[hybrid DFT (HSE06)] Zr3TiN4O2 in Cm: ω_max(Γ) of the simulation cell = 712.2 1/cm
[DFT-PBEsol] NaBTiO4 in I-4: atomic volume = 12.7 Å³ per atom